Crystal  Space group  Method  ρλ along the worst axis [×10⁻¹⁶ Ω m²]
Y2MnRh3Ge4  P-4m2, #115  r2SCAN  66.0
Ba3In3Sn  C2/m, #12  r2SCAN  145
Ag2Al  Pnma, #62  r2SCAN  11.2
RhPt2Cu  P4/mmm  r2SCAN  7.24